GeSbS (space group No. 52); HSE06+D3; calculated minimum direct band gap 2.28 eV; D_calc 4.76 g cm⁻³; energy relative to competing phases 45 meV/atom
tetragonal PdO (space group P42/mmc); HSE06; calculated minimum direct band gap 0.97 eV; D_calc 8.21 g cm⁻³; vs expt.: band gap = 0.8 eV, density = 8.3 g/cm³ (tetragonal, 298 K)
ZnHg2Tl2S4 (space group No. 72); HSE06; calculated minimum direct band gap 1.69 eV
rocksalt zinc(II) oxide (space group No. 225); HSE06; calculated minimum direct band gap 3.96 eV; vs expt.: ZnO (P63mc): band gap = 3.2 eV (300 K)
Bi2ZnTiO6 (bismuth zinc titanate) (space group No. 7); HSE06; calculated minimum direct band gap 3.84 eV
half-Heusler lithium zinc arsenide; HSE06; calculated minimum direct band gap 1.59 eV; vs expt.: band gap = 1.51 eV
Zn2Ge3Te5 (space group No. 160); HSE06; calculated minimum direct band gap 1.41 eV; calculated E_g (with SOC) 1.12 eV
Zn(IO3)2 (zinc iodate) (space group No. 14); r2SCAN+rVV10; calculated minimum direct band gap 3.80 eV